Simulation summary

1. ordered In<sub>0.5</sub>Al<sub>0.5</sub>P<sub>0.5</sub>As<sub>0.5</sub> (#115), on the lattice of InAlPSb: DFT-LDA theoretical smallest direct gap 0.417 eV
2. α-cristobalite GeO2 (P41212): DFT (PBEsol) (remark: without LO-TO splitting) top optical phonon 909 cm⁻¹ [measured: GeO2 (rutile, P42/mnm): highest zone-centre phonon = 870 cm⁻¹ (B2g Raman)]
3. PbSi<sub>3</sub>C<sub>3</sub>Sn (#6), on the lattice of GeSi3C3Sn: DFT-LDA density of states within about 0.2 eV of the Fermi level 0.198 states/eV per atom
4. MoRu<sub>3</sub> (#221): r²SCAN+rVV10 volume 13.9 Å³ per atom
5. InAlBSb<sub>3</sub> (#8): DFT (PBEsol) (remark: without LO-TO splitting) top optical phonon 541 cm⁻¹
6. Pb<sub>4</sub>MgTeSe<sub>4</sub> (#87): DFT-LDA mean electron mass 0.17 electron masses
7. arsenic(III) selenide (As<sub>2</sub>Se<sub>3</sub>) (#62): r²SCAN+D3(BJ) lowest optical phonon at the zone centre (negative if imaginary) 10.32 cm⁻¹
8. Ti<sub>2</sub>Cu<sub>3</sub> (#12), on the lattice of Ti2Pd3: MACE-MPA-0 (machine-learned potential) (remark: without LO-TO splitting) top optical phonon 191 cm⁻¹
9. Pt<sub>5</sub>SnSi (#123): hybrid DFT (HSE06) energy of formation -0.72 eV per atom
10. In2Ga3As5 (I-4m2): DFT (r2SCAN) density 5.410 g/cm³, mean distance to the nearest neighbour 2.517 Å, lattice constant a 4.126 Å, lattice constant c 29.33 Å, mean distance from the As site to its 4 nearest neighbours 2.533 Å
11. ScCuPb (#216): DFT (r2SCAN) lowest optical phonon at the zone centre (negative if imaginary) 159.5 cm⁻¹
12. TaTi<sub>3</sub>Si<sub>2</sub>Ge<sub>2</sub> (#47): DFT-LDA density of states within about 0.2 eV of the Fermi level 0.619 states/eV per atom
13. BaPbO3 (R-3): DFT (PBEsol) mean electronic relative permittivity 4.958, long-wavelength refractive index (mean over directions) 2.227
14. chalcopyrite CdGeAs2 (I-42d): DFT (r2SCAN) highest zone-centre vibration of the computed cell 261.9 cm⁻¹
15. NbZr<sub>2</sub>C (#63): DFT (r2SCAN) (remark: without LO-TO splitting) top optical phonon 492 cm⁻¹
16. Hf<sub>4</sub>AsSnN<sub>2</sub> (#187): r²SCAN+rVV10 volume 15.8 Å³ per atom
17. Ba<sub>2</sub>Cu (#164): SOGGA (remark: without LO-TO splitting) top optical phonon 114 cm⁻¹
18. HfZr<sub>2</sub>N<sub>3</sub> (#187): DFT (r2SCAN) density of states within about 0.4 eV of the Fermi level 0.251 states/eV per atom
19. MoNi5 (P-62m): PET-OMat-S (machine-learned potential) bulk modulus 216 GPa
20. ScGaN2 (P3m1), -3% uniaxial strain along [1-100]: DFT (r2SCAN) volume 12.8 Å³ per atom
21. Lu<sub>3</sub>O<sub>4</sub>Br (#123): r²SCAN+D4 mean electron mass 0.37 electron masses
22. RuIr3 (P-6m2): hybrid DFT (HSE06) density of states within about 0.2 eV of the Fermi level 0.826 states/eV per atom, mean Fermi velocity 6.203 10⁵ m/s
23. Cs4K2Rb2SeS3 (Fmm2): DFT (PBEsol) (remark: doubtful) hole mass (harmonic mean over directions) 2.101 m_e
24. Rh<sub>7</sub>Ga (#225): hybrid DFT (HSE06) density of states within about 0.2 eV of the Fermi level 0.805 states/eV per atom